## M-type GdO₄Ta(010), thickness t = 16.5 Å
DFT (PBEsol) results
⟨dNN⟩: 1.948 Å
film thickness t from the outermost nuclear positions: 15.71 Å
shortest interatomic contact: 1.842 Å

## Zr2TiNi in P4mm, (110) surface, 8.7 Å film
r2SCAN meta-GGA results
⟨dNN⟩: 2.589 Å
film thickness t from the outermost nuclear positions: 6.613 Å
shortest interatomic contact: 2.331 Å

## Be₂Te₃Zn(010) in #9, thickness t = 12.2 Å
HSE06 hybrid DFT results
⟨dNN⟩: 2.444 Å
film thickness t from the outermost nuclear positions: 10.54 Å
shortest interatomic contact: 2.358 Å

## Gd₂Mg₃Ni₂(110) in #65, thickness t = 11.4 Å
DFT (PBEsol) results
⟨dNN⟩: 2.701 Å
film thickness t from the outermost nuclear positions: 10.78 Å
shortest interatomic contact: 2.390 Å

## CoNiAs in F-43m, (110) surface, 7.6 Å film
r2SCAN meta-GGA results
⟨dNN⟩: 2.282 Å
film thickness t from the outermost nuclear positions: 5.915 Å
shortest interatomic contact: 2.251 Å

## AsSc, (001)-oriented film, ≈14 Å thick, Sc → Lu substitution at the outermost Sc sites
DFT (PBEsol) results
⟨dNN⟩: 2.699 Å
vertical distance between the top and bottom atoms: 11.18 Å
separation between a replacement atom and the closest atom in the rest of the thin film: 2.702 Å

## AuPt₃Sb₈(0001) in #148, thickness t = 7.5 Å
r2SCAN meta-GGA results
⟨dNN⟩: 2.662 Å
film thickness t from the outermost nuclear positions: 6.468 Å
shortest interatomic contact: 2.626 Å

## Ir4CuAl5 in P4/mmm, (110) surface, 6.3 Å film
r2SCAN meta-GGA results
⟨dNN⟩: 2.544 Å
film thickness t from the outermost nuclear positions: 4.427 Å
shortest interatomic contact: 2.501 Å

## Ca₂Cl₂Te(112̄0) in #164, thickness t = 9.0 Å
r2SCAN meta-GGA results
⟨dNN⟩: 2.790 Å
film thickness t from the outermost nuclear positions: 7.007 Å
shortest interatomic contact: 2.646 Å

## AgPd₂V(110) in #123, thickness t = 5.9 Å
r2SCAN meta-GGA results
⟨dNN⟩: 2.622 Å
film thickness t from the outermost nuclear positions: 4.150 Å
shortest interatomic contact: 2.504 Å

## BaIn₅Rh₂, (010)-oriented film, around 8 Å in thickness, indices relative to the ordered structure's axes, outermost In exchanged for Ga
DFT (PBEsol) results
⟨dNN⟩: 2.613 Å
vertical distance between the top and bottom atoms: 6.141 Å
separation between a replacement atom and the closest atom in the rest of the thin film: 2.415 Å

## Al₃As₃GaSb(112̄0) in #156, thickness t = 6.1 Å
HSE06 hybrid DFT results
⟨dNN⟩: 2.461 Å
film thickness t from the outermost nuclear positions: 4.907 Å
shortest interatomic contact: 2.404 Å

## NbMo2Pt in Ama2, (110) surface, 8.2 Å film
r2SCAN meta-GGA results
⟨dNN⟩: 2.524 Å
film thickness t from the outermost nuclear positions: 6.552 Å
shortest interatomic contact: 2.430 Å

## AuCsS(010) in #63, thickness t = 8.4 Å
r2SCAN meta-GGA results
⟨dNN⟩: 2.719 Å
film thickness t from the outermost nuclear positions: 7.496 Å
shortest interatomic contact: 2.307 Å

## AgPd₃(0001) in #194, thickness t = 4.6 Å
r2SCAN meta-GGA results
⟨dNN⟩: 2.744 Å
film thickness t from the outermost nuclear positions: 2.552 Å
shortest interatomic contact: 2.729 Å

## Rh₃Ru, (100)-oriented film, ≈8 Å thick, Ru → Fe substitution at the outermost Ru sites
DFT (PBEsol) results
⟨dNN⟩: 2.578 Å
vertical distance between the top and bottom atoms: 5.559 Å
separation between a replacement atom and the closest atom in the rest of the thin film: 2.566 Å